DFT results

rev-vdW-DF2 gives the reaction Ir(MeCp)(cod)* → Ir(cod)* + (MeCp)* on Ir(111) (cod: 1,5-cyclooctadiene) (remark: the saddle is mainly another motion than the bond's breaking) a length of the breaking Ir-C bond in the transition state of 2.15 Å, a ν‡ (magnitude of the imaginary frequency, fixed slab) of 45 cm⁻¹, a q_Bader(ads) at the TS of 0.35 e and a ZPVE correction to the forward barrier height of -0.04 eV. one-shot HSE06 on r2SCAN+rVV10 orbitals and geometries gives a free-standing (001) film of 6 cation layers cut from monoclinic (P21/c) Hf0.5Zr0.5O2 (Hf and Zr in alternate planes, with 1 HCl taken up on each face per 27 Å² cell) (remark: not checked against measurements; sensitive to the arrangement of H) an ionization energy shift with respect to the bare film (referenced to the bulk band edge, average of both faces) of 0.12 eV. HSE06 on r2SCAN geometries gives an In atom (bonded to 6 O; 3.62 Å from the defect) at interstitial H (charge -1; as H on metal; nearest metals Zn at 1.7 Å, In at 1.8 Å, Zn at 2.6 Å, Zn at 3.1 Å and Ga at 3.2 Å) in a-InGaZnO (In:Ga:Zn = 5:1:3) (remark: such values missed their lab check, which had only other elements; a learned potential made the glass; usually not the lowest form at this charge) a ¹¹⁵In quadrupolar coupling constant C_Q of 166 MHz. PBEsol gives monoclinic (P21/c) Hf0.5Zr0.5O2 with Ga on 6.25% of the cation sites and F on 3.12% of the anion sites (stress-free, one quasi-random Hf15Zr15Ga2O62F2 cell) (remark: not checked against measurements) a mean optical dielectric constant of 5.02. HSE06 gives Cu_{Al} in sapphire (alumina) (remark: less sure for a partly filled d or f shell; the host's gap may be too narrow; this method missed its lab check) a (1+/0) level relative to the valence band maximum of 0.34 eV, a (1+/0) level's depth below the conduction band minimum of 7.77 eV, a (0/1−) level relative to the valence band maximum of 2.58 eV, a (0/1−) level's depth below the conduction band minimum of 5.53 eV, a (1−/2−) level relative to the valence band maximum of 5.11 eV and a (1−/2−) level's depth below the conduction band minimum of 3.00 eV. harmonic transition-state theory on RPBE//rev-vdW-DF2 gives the reaction Mo(EtCp)2* + O* → Mo(cyclo[C(CH2CH2)CHCHCHCH])(EtCp)* + OH* on Mo(110) a log10 of the site-normalized forward rate constant in s⁻¹ at unit coverages, 200 °C of -4.2, a log10 of the site-normalized forward rate constant in s⁻¹ at unit coverages, 300 °C of -1.3, a log10 of the site-normalized forward rate constant in s⁻¹ at unit coverages, 400 °C of 0.7 and a log10 of the reverse rate constant in s⁻¹ at 300 °C, per site at unit coverages of 9.4. HSE06 on r2SCAN+rVV10 geometries predicts that wurtzite GaN co-doped with Mg (25% of cation sites) and Zr (25% of cation sites) (0 GPa, one Ga24Mg12Zr12N48 quasirandom supercell, lowest of the unconstrained ferroelectric switching paths found, 48 formula units) (remark: not checked against measurements) has a polarization reversal barrier of 67.2 meV per formula unit. RPBE//rev-vdW-DF2 predicts that gamma-nickel (remark: only collinear orders in a small cell were searched) has a net magnetisation per formula unit of 0.64 μ_B and a maximum magnetic moment on an individual atom of 0.64 μ_B. In experiments on it, the ordered moment is 0.6 μB (fcc, for Ni, 0 K, neutron diffraction). optB88-vdW//rev-vdW-DF2 gives CCHCHCCHC* → CHCCHCHC* + C* on the Si-terminated C49-TiSi2(021) surface (a < c < b) (remark: not checked against measurements) a reaction energy for separately adsorbed reactants and products of -0.21 eV. r2SCAN predicts that a Zn atom (neighbours O at 1.93, 1.97 and 2.00 Å; H at 1.65 Å; nearest metal Zn at 2.94 Å; 1.65 Å from the defect) at an O vacancy holding one H (charge -1; as H on metal; the missing O was bonded to 4 Zn; nearest metals Zn at 1.9 Å, Zn at 2.1 Å, Zn at 2.1 Å, Zn at 2.8 Å and Zn at 3.0 Å) in a-InGaZnO (In:Ga:Zn = 1:1:4) (remark: such values missed their lab check; a learned potential made the glass; it may ionize in a larger cell; metals trap two of the electrons, and in HSE06 such forms are almost never as stable as charge +1) has a ⁶⁷Zn quadrupolar coupling constant C_Q of -10.2 MHz and a ηQ of 0.54. B2GP-PLYP-D3(BJ)//ωB97X-D3(BJ) predicts that the gas-phase dissociation Ru(C6H6)(cod) → Ru(C6H6) + cod (cod: 1,5-cyclooctadiene) (remark: not checked against measurements) has a bond dissociation energy D_0 of 4.17 eV. PBEsol predicts that the band of the Si-O stretch of O bonded to Hf and Si (mixed with the Hf-O stretch of O bonded to Hf and Si; motion of the slab's own bonds; one mode per cell) at the reacting site after the step O-H* + HfCp(NMe2)3 → O-Hf(C5H5)(NMe2)2* + HNMe2 on hydroxylated (101) face of α-cristobalite SiO2 with 4.9 OH nm⁻² present as single silanols (cell area 1.6 nm²) (remark: such values missed their lab check in r2SCAN+rVV10; the product may have lower forms) has a vibrational frequency in the harmonic approximation of 1018 cm⁻¹. RPBE//rev-vdW-DF2 gives AlF adsorbed on the Ru(0001) surface (remark: the same calculation in rev-vdW-DF2 missed its lab check on binding energies) a harmonic Gibbs free energy of adsorption at 10 Pa and 200 °C of -1.39 eV, a harmonic Gibbs free energy of adsorption at 10 Pa and 300 °C of -1.17 eV and a harmonic Gibbs free energy of adsorption at 10 Pa and 400 °C of -0.94 eV. r2SCAN+rVV10 predicts that the reaction PH3(g) → PH2* + H* (dissociative adsorption) at two neighbouring atoms of a step's edge (bare Si and bare Si) on otherwise H-passivated Si(001)-2×1 surface with non-rebonded SB steps (4.73 nm² surface cell) has a ZPE(TS) − ZPE(adsorbed state) of -0.11 eV, a zero-point energy correction to the transition-state energy relative to the separated reactants of -0.01 eV, a ZPE correction to the adsorption energy of the unreacted adsorbed state of 0.10 eV and a zero-point correction to ΔE_rxn, from the separated reactants to the product of 0.06 eV. ωB97M-V//ωB97X-D3(BJ) predicts that dissociative electron capture by gaseous CO2 to give CO + O⁻ (remark: not checked against measurements) has a thermodynamic threshold energy at 0 K of 3.97 eV. r2SCAN with a full core hole predicts that an O atom (neighbours Zn at 1.97 Å (which has 4 O), In at 2.13 Å (6 O), Zn at 2.13 Å (4 O), In at 2.15 Å (5 O); 2.89 Å from the defect) at an O vacancy (charge +2; the missing O was bonded to 2 Ga and 1 Zn; nearest metals Zn at 2.1 Å, Ga at 2.3 Å, Ga at 2.8 Å, Zn at 3.1 Å and In at 3.1 Å) in a-InGaZnO (In:Ga:Zn = 2:1:2) (remark: such values missed their lab check; a learned potential made the glass) has an O K-edge absorption onset shift relative to the same atom without the defect of -0.18 eV and an O K-edge XAS centroid shift vs. the same atom in the defect-free structure of 0.20 eV. r2SCAN+rVV10 predicts that the removal of one surface atom as InBr(g) on HBr-adsorbed InP(110) (surface density 4.1 HBr nm⁻², no preadsorbed species) (1.47 nm² surface cell) (remark: not checked against measurements; an upper bound) has an E_removal (easiest site found, any ligands from the surface) of 3.57 eV. RPBE//r2SCAN+rVV10 gives the reaction AsH3(g) → AsH2* + H* (dissociative adsorption) at the two atoms of one dimer (bare Ge and bare Ge) on clean Si(001)-2×1, with its top two layers of Ge (2.36 nm² cell) (remark: not checked against measurements) an E_ads of the unreacted molecule (negative = bound) of -0.18 eV and an energy of the product relative to the separated reactants of -0.95 eV. r2SCAN+rVV10 gives a 2-atom W cluster on bare bixbyite In2O3(111) (lowest-energy structure found, surface reactions included) (remark: it reacts with the surface, and a lower structure may well be missing) a minimum W-W interatomic distance in the cluster of 3.13 Å, a closest contact with a surface O atom of 1.71 Å, a net Bader charge of the cluster of 3.57 e, a net Hirshfeld spin moment of the cluster of 0.0 μ_B and a binding energy of the cluster to the surface, relative to the free cluster in the same frozen geometry (positive if bound) of 11.91 eV. ωB97M-V//ωB97X-D3(BJ) predicts that the gas-phase dissociation Al(OEt) → Al + OEt (remark: not checked against measurements; a structure keeps a stray imaginary mode) has a bond dissociation energy D_0 of 5.04 eV. CCSD(T)//ωB97X-D3(BJ) gives the gas-phase ion-pair formation e⁻ + GeEtCl2 → GeEtCl⁺ + Cl⁻ + e⁻ (remark: not checked against measurements) a thermodynamic threshold energy at 0 K of 7.67 eV. scalar-relativistic CCSD(T) gives a two-atom system of uncharged Xe and Ir in free space (lowest-energy electronic solution found, vs. two non-interacting atoms) (remark: not checked against measurements; lacks spin-orbit coupling, which matters here) a two-body interaction energy at 2 Å separation of 3.592 eV, a two-body interaction energy at 2.2 Å separation of 1.050 eV, a two-body interaction energy at 2.4 Å separation of 0.299 eV, a two-body interaction energy at 2.6 Å separation of 0.325 eV and a two-body interaction energy at 2.8 Å separation of 0.133 eV. LAK + Boltzmann transport with a constant relaxation time gives Cd2PdSr in Cmcm (r2SCAN-relaxed structure, a < c < b) (remark: the same calculation in r2SCAN missed its lab check on Hall coefficients for a constant mean free path; the mean Hall coefficient's sign depends on the scattering that is assumed; so anisotropic that a polycrystal's value can lie far from the mean) an ordinary Hall effect (OHE) coefficient in a weak a-axis magnetic field at 295 K (negative for electrons) of -0.991 ×10⁻¹⁰ m³/C, a normal Hall coefficient at 295 K (low field along b, negative for n-type conduction) of 1.39 ×10⁻¹⁰ m³/C, a low-field ordinary RH (295 K, H ∥ c) of 2.61 ×10⁻¹⁰ m³/C and a directional mean of the ordinary Hall coefficient for ωcτ ≪ 1 at 295 K (RH < 0 for electrons) of 1.00 ×10⁻¹⁰ m³/C. ωB97X-D3(BJ) predicts that gaseous TiCl2(OH)2⁺ (doublet, cation of: dichlorodihydroxotitanium) has a ZPE correction of 0.779 eV, a lowest harmonic vibrational frequency of 114 cm⁻¹ and a maximum harmonic vibrational wavenumber of 3858 cm⁻¹.